crystal	system	theory	remark	total electron-impact ionization cross section at 70 eV [Å²]	total electron-impact ionization cross section at 100 eV [Å²]	total electron-impact ionization cross section at 200 eV [Å²]	total electron-impact ionization cross section at 500 eV [Å²]	total electron-impact ionization cross section at 1000 eV [Å²]
gaseous InCl(AsH3)	name: (arsine)chloroindium	binary-encounter-Bethe (BEB) theory on G0W0 levels//ωB97X-D3(BJ)	not checked against measurements	14.0	13.1	10.1	5.86	3.55
gaseous RuH2(CO)2	name: dicarbonyldihydridoruthenium	binary-encounter-Bethe (BEB) theory on G0W0 levels//ωB97X-D3(BJ)	not checked against measurements	13.5	13.4	11.1	6.73	4.14
gaseous SiH(NHtBu)	name: (tert-butylamido)hydridosilicon	binary-encounter-Bethe (BEB) theory on G0W0 levels//ωB97X-D3(BJ)	not checked against measurements	18.2	17.4	13.5	7.76	4.66
gaseous YMeCl2	name: dichloro(methyl)yttrium	binary-encounter-Bethe (BEB) theory on G0W0 levels//ωB97X-D3(BJ)	not checked against measurements	15.1	14.3	11.0	6.29	3.77
gaseous AsMe2(iPr)	name: isopropyldimethylarsine	binary-encounter-Bethe (BEB) theory on G0W0 levels//ωB97X-D3(BJ)	not checked against measurements	20.0	19.1	14.6	8.37	5.02
gaseous RhH	name: rhodium monohydride	binary-encounter-Bethe (BEB) theory on G0W0 levels//ωB97X-D3(BJ)	not checked against measurements	7.79	7.53	6.06	3.64	2.23
gaseous SbH2(NiPr2)	name: (diisopropylamido)dihydridoantimony	binary-encounter-Bethe (BEB) theory on G0W0 levels//ωB97X-D3(BJ)	not checked against measurements	25.9	24.8	19.2	11.0	6.62
gaseous Ru(CO)4(N2)	name: tetracarbonyl(dinitrogen)ruthenium	binary-encounter-Bethe (BEB) theory on G0W0 levels//ωB97X-D3(BJ)	not checked against measurements	20.2	20.5	17.4	10.8	6.69
gaseous RhBr(CO)3	name: bromotricarbonylrhodium	binary-encounter-Bethe (BEB) theory on G0W0 levels//ωB97X-D3(BJ)	not checked against measurements	18.9	18.8	15.4	9.35	5.75
gaseous Se(vinyl)Cl	name: chloro(vinyl)selenium	binary-encounter-Bethe (BEB) theory on G0W0 levels//ωB97X-D3(BJ)	not checked against measurements	12.9	12.3	9.34	5.30	3.17
gaseous SiCl3	name: silicon trichloride	binary-encounter-Bethe (BEB) theory on G0W0 levels//ωB97X-D3(BJ)	not checked against measurements	13.0	12.3	9.38	5.31	3.17
gaseous ScH(vinyl)2	name: hydridodivinylscandium	binary-encounter-Bethe (BEB) theory on G0W0 levels//ωB97X-D3(BJ)	not checked against measurements	15.2	14.5	11.3	6.57	3.97